- LiCa2Al3 (R-3m): DFT (r2SCAN) resistivity at 300 K 21.1 μΩ cm
- Zr<sub>3</sub>AlO (Cmcm): DFT (r2SCAN) resistivity at 300 K 38.4 μΩ cm
- Zr<sub>3</sub>HgO (Cmcm): DFT (r2SCAN) resistivity at 300 K 56.1 μΩ cm
- Ti<sub>4</sub>Ge<sub>3</sub>Si (P2<sub>1</sub>/m): DFT (r2SCAN) resistivity at 300 K 30.9 μΩ cm
- η-Hf3N2 (R-3m): DFT (r2SCAN) resistivity at 300 K 28.9 μΩ cm
- AuAl (P2<sub>1</sub>/m): DFT (PBEsol) resistivity at 300 K 10.7 μΩ cm [expt.: resistivity 12.4 μΩ cm (monoclinic B31)]
- Zr<sub>2</sub>AlSi (Amm2): DFT (r2SCAN) resistivity at 300 K 21.2 μΩ cm
- Rb<sub>2</sub>Rh<sub>3</sub>Te<sub>6</sub> (C2/m): DFT (r2SCAN) resistivity at 300 K 292.7 μΩ cm
- Er<sub>3</sub>Tl<sub>4</sub> (R-3): DFT (r2SCAN) resistivity at 300 K 105.4 μΩ cm
- MoGeSi (P4/nmm): DFT (r2SCAN) resistivity at 300 K 20.0 μΩ cm
- Ti5TaC6 (C2/m): DFT (r2SCAN) resistivity at 300 K 13.3 μΩ cm
- Hf3ZrN4 (Pm-3m): DFT (r2SCAN) resistivity at 300 K 15.1 μΩ cm
- Sc5SeS5 (C2/m): DFT (PBEsol) resistivity at 300 K 27.7 μΩ cm
- L12 YPt3 (Pm-3m): DFT (r2SCAN) resistivity at 300 K 14.4 μΩ cm
- Heusler YAu<sub>2</sub>In (Fm-3m): DFT (r2SCAN) resistivity at 300 K 21.0 μΩ cm
- Sr<sub>3</sub>Mg<sub>7</sub>Ga<sub>4</sub> (Immm): DFT (r2SCAN) resistivity at 300 K 39.4 μΩ cm
- Hf3AlB8 (P6/mmm): DFT (r2SCAN) resistivity at 300 K 11.8 μΩ cm
- TiV<sub>2</sub>C<sub>3</sub> (C2/m): DFT (r2SCAN) resistivity at 300 K 38.9 μΩ cm
- Nb<sub>3</sub>Mo (Fm-3m): DFT (PBEsol) resistivity at 300 K 9.6 μΩ cm
- Ti<sub>4</sub>TaN<sub>5</sub> (I4/m): DFT (r2SCAN) resistivity at 300 K 23.7 μΩ cm
- HfZr<sub>3</sub>N<sub>4</sub> (P-3m1): DFT (PBEsol) resistivity at 300 K 23.2 μΩ cm
- Na2N2F (R-3m): DFT (r2SCAN) resistivity at 300 K 51.3 μΩ cm
- monoclinic V6C5 (C2/m): DFT (r2SCAN) resistivity at 300 K 30.5 μΩ cm
- CaZnGe (P63/mmc): DFT (r2SCAN) resistivity at 300 K 61.7 μΩ cm
- ZrNbC<sub>2</sub> (R-3m): DFT (PBEsol) resistivity at 300 K 18.7 μΩ cm [expt.: Zr0.5Nb0.5C (alloy, Fm-3m): resistivity 68 μΩ cm (before irradiation)]
- Cs<sub>2</sub>Th<sub>3</sub>Te<sub>6</sub> (C2/m): DFT (r2SCAN) resistivity at 300 K 392.8 μΩ cm
- Pd<sub>13</sub>Te<sub>3</sub> (Fd-3m): DFT (r2SCAN) resistivity at 300 K 47.2 μΩ cm
- Zr<sub>4</sub>NiZn (I422): DFT (r2SCAN) resistivity at 300 K 124.3 μΩ cm
- Er<sub>2</sub>CuGa (P4/mmm): DFT (r2SCAN) resistivity at 300 K 36.9 μΩ cm
- ScNi<sub>2</sub>Si<sub>3</sub> (I4/mmm): DFT (PBEsol) resistivity at 300 K 24.8 μΩ cm
- LaTh (P4/mmm): DFT (PBEsol) resistivity at 300 K 39.7 μΩ cm
- ScTa<sub>4</sub>C<sub>4</sub> (I4/m): DFT (PBEsol) resistivity at 300 K 12.5 μΩ cm